AbA BaB AcA-stacked MoS₂/MoS₂/WS₂ heterotrilayer (bottom layer first), stacking order: bottom → top, anions: uppercase, in-plane lattices: strained to match by r2SCAN+rVV10 (remark: not checked against measurements) => fraction of the CBM probability density in layer 2 from the bottom 100 %, fraction of the CBM probability density in layer 3 from the bottom 0.00 %